Calculated properties

At the PBE level, a (11-20)-oriented surface of Li3As (lithium arsenide) (P6/mmm) (9.0 Å thick film) shows an E_vac − E_VBM of 4.04 eV. According to GLLB-SC, MgCd3Hg2Zn2Te8 (C2) has a harmonic average of the effective mass of holes over crystal directions of 0.175 mₑ. According to PBE+rVV10L, a freestanding sheet of SnO2 (stannic oxide) (P-3m1) (1 ML) has an E_vac − E_VBM of 8.38 eV. Measurements on SnO2 (P42/mnm) find an ionisation energy of 7.9 eV (valence band maximum relative to vacuum). At the LDA level, the (110) surface of Li (Fm-3m) (7.6 Å film) shows a WF of 3.09 eV. Measurements on Li (phase not stated) find a work function of 2.9 eV (relatively uncertain value, field emission). At the PBEsol level, zinc-blende aluminium phosphide(1 1 0) surface (3.9 Å thick film) shows an E_vac − E_VBM of 6.06 eV. According to PBEsol, a neutral O interstitial in WMoTe4 (P21/m) (24-atom cell, from the pure elements) (remark: doubtful: it includes the strain energy of another functional's geometry) has a formation energy E_f of -0.59 eV. According to r2SCAN, a neutral missing aluminum atom in C15 CaAl2 (Al-rich limit, 24-atom supercell) has a formation energy E_f of 1.48 eV. At the r2SCAN level, Ag substituting for Si in SiO2 (P6322) (1 in 12) (remark: doubtful: the cell's symmetry or starting geometry may have kept it from a lower structure) shows a max. atomic spin moment ms of 0.863 Bohr magnetons. At the LDA level, Sb8SeS11 (Pm) (remark: doubtful: it includes the strain energy of another functional's geometry) shows an energy relative to the composition-weighted average of Sb2Se3 and Sb2S3 in their Pnma forms of 0.673 meV atom⁻¹. According to r2SCAN, ordered Ge4.5Si12.5P (Cm) (well-separated dopants) has a d_min(P–P) of 4.546 Å. According to MACE-MPA-0 (machine-learned potential), Hf2TiGeO8 (Pmmm) has a formation energy from the elements of -3.04 eV/atom. According to MACE-MPA-0 (machine-learned potential), TiSnO4 (I-4m2) has a formation energy from the elements of -2.44 eV/atom. According to HSE06@PBE, wurtzite indium(III) phosphide(10-10) surface (P6_3mc) (7.2 Å thick film) has an E_vac − E_VBM of 5.57 eV. In the lab, InP (phase not stated) shows an ionisation energy of 5.69 eV (photothreshold). According to PBEsol, a neutral missing zirconium atom in ordered Hf0.5Zr0.5O2 (P-4m2) (supercell size: 24 atoms) has a total spin moment per cell of 4 Bohr magnetons and a max. atomic spin moment ms of 0.552 Bohr magnetons. According to PET-OMat-S (machine-learned potential), a neutral Li interstitial in GeBi2Te4 (R3m) (28-atom cell, from the pure elements) (remark: doubtful: it includes the strain energy of another functional's geometry) has a formation energy E_f of -1.06 eV. According to PBE, CuInPI(11-20) surface (R3m) (14.5 Å thick film) has an E_vac − E_VBM of 4.86 eV.